Simulation summary

When Ru2YGeAs (I4mm) is calculated with HSE03 (remark: without LO-TO splitting), the top zone-centre optical mode is 299 1/cm.